Computed values

## platinum boride (Pt₂B) (P4₂/mnm)
time-dependent r2SCAN results
main peak of electron energy loss by TDDFT: 29.8 eV

## Be₃CN₆Si₄ (R3)
time-dependent r2SCAN results
main peak of electron energy loss by TDDFT: 24.3 eV

## vanadium sulfide (V₄S₇) (P2₁/m)
time-dependent r2SCAN results
main peak of electron energy loss by TDDFT: 21.0 eV

## zinc-blende AlP (F-43m)
time-dependent LDA results
main peak of electron energy loss by TDDFT: 16.5 eV